crystal  space group  system  method  remark  result
Al(CH3)3I adsorbed on Al/Cu-terminated θ-CuAl2(101)  -  -  RPBE//rev-vdW-DF2  the same calculation in rev-vdW-DF2 missed its lab check  E_form using solid Al and CH4, HI and H2 gases as references 0.90 eV
rhombohedral LaAlO3  -  Si at the Al position complexed with an O monovacancy, charge +1, atom: Si with 5 O at 1.81 to 1.83 Å, part of the defect  r²SCAN ΔSCF  such values missed their lab check; the frozen core may make Si's shifts 10 to 20% too large  Si 2p XPS chemical shift vs. Si on the Al site (q = +1) -1.08 eV; Si 2p initial-state CLS vs. Si_Al (q = +1) -0.38 eV; final-state screening term in ΔE_B(Si 2p) relative to Si_Al(q = +1) -0.70 eV
amorphous Ga-Zn-O with Ga:Zn = 1:2  -  O atom (bonded to 4 Zn; 3.97 Å from the defect) at interstitial H (charge +1; as a hydroxyl; nearest metals Ga at 2.4 Å, Zn at 2.4 Å, Zn at 2.5 Å, Zn at 2.9 Å and Zn at 3.0 Å)  LAK on r²SCAN geometries  such values missed their lab check; a learned potential made the glass; includes a lasting rearrangement of the glass; the sign means little, as η is near 1  NQCC C_Q for ¹⁷O -2.28 MHz
an N vacancy near the interface of SiO2 on the polar faces of GaN  -  0.7 Å into the GaN from interface 2, the N face, (000-1), of GaN against SiO2, at a site bonded to 3 Ga + 1 Si, Fermi level at the VBM of GaN, against N2 molecules  HSE  one site in one model; not checked against measurements  defect formation energy in charge state 0 4.36 eV; defect formation energy in charge state -1 7.21 eV
monoclinic ZrO2  -  Au at the Zr position, charge state -1  r²SCAN  such values missed their lab check, which had only other elements  Zr 3d XPS binding energy shift from the pristine host (initial-state approximation, one atom 4.0 Å away from the defect center) -0.49 eV
amorphous HfO2 on amorphous In3GaZn2O8  -  O atom (bonded to 1 Zn at 2.01 Å and 3 In at 2.15 to 2.27 Å; 1.5 Å from the defect's centre; 3.4 Å into the amorphous In3GaZn2O8 from the interface) at an O vacancy (charge 0; 4.0 Å into the amorphous In3GaZn2O8 from the interface) in a stack  HSE06 ΔSCF  atoms' shifts narrowly missed their lab check; one small model of the interface; includes a wider rearrangement of the stack; atoms move off their sites; the defect has rebonded away from its first site  O 1s BE shift (reference: mean peak position inside the amorphous In3GaZn2O8, defect absent) -0.18 eV
monoclinic HfO2  P21/c  Rh on Hf's site, charge +1, spin 1, about C1 symmetry, nucleus: O with 1 Rh at 2.03 Å and 3 Hf at 2.17 to 2.30 Å, 2.03 Å from the atom with the most spin  DD-PBE0 on HSE06 geometries  -  isotropic hyperfine interaction with the oxygen-17 nucleus 0.27 MHz; ¹⁷O dipolar hyperfine coupling T (A∥ = a_iso + 2T) 2.54 MHz; ¹⁷O nuclear quadrupole coupling e²Qq/h -4.54 MHz; Voronoi atomic spin population ρ 0.038 electrons
reaction Ni(CH2CHCH2)(Cp)* → Ni(CH2CHCH2)* + (Cp)* on Ni/Si-terminated NiSi(111) precovered with 1.7 CH2CHCH2 per nm²  -  supercell area of 1.16 nm²  RPBE//rev-vdW-DF2  no saddle, and the path may rise further  E_a along the proposed path (from the adsorbed reactant) 0.43 eV; E_max of the proposed path vs. gas-phase reactant 0.16 eV
rutile GeO2  P42/mnm, tetragonal  Al at the Ge position complexed with Ga at the Ge position, charge state -1, total spin 1/2, point group approx. Cs  DD-PBE0 on HSE06 geometries  -  total net spin on aluminum atoms -0.01 electrons; total net spin on gallium atoms -0.01 electrons; total net spin on germanium atoms -0.01 electrons; total net spin on oxygen atoms 1.03 electrons
surface step NH3* + Cl* → NH2* + HCl* on the Al/Cu-terminated (001) surface of η2-CuAl, indexed with b < c < a  -  -  harmonic transition-state theory on rev-vdW-DF2  this method missed its lab check on barriers; a lower minimum lies just before the saddle  200 °C forward rate constant per site at unit coverages, log10(k/s⁻¹) -4.9; 300 °C forward rate constant per site at unit coverages, log10(k/s⁻¹) -1.9; 400 °C forward rate constant per site at unit coverages, log10(k/s⁻¹) 0.2
elementary step SiH2I2* → SiH2I* + I* on CoSi(100) (Co/Si termination) precovered with 1.9 cyclopentadienyl (Cp) per nm²  -  supercell area of 1.56 nm²  RPBE//rev-vdW-DF2  not checked against measurements; it may split as it lands  Δ_rE for separately adsorbed species -0.43 eV
TiN(111) with a complete NH monolayer at the would-be N positions  -  Hf atom (bonded to 4 O, and to 3 N of the surface) of intact adsorbed Hf(OMe)4, surface concentration Γ = 1.08 nm⁻²  r²SCAN ΔSCF on r²SCAN+rVV10 geometries  its lab check passed, but had no case like this; an idealized termination; its calibration, in a metal, may not carry over; less sure for a transition metal in a compound  BE(Hf 4f7/2) relative to the Fermi edge with single-line experimental calibration 15.94 eV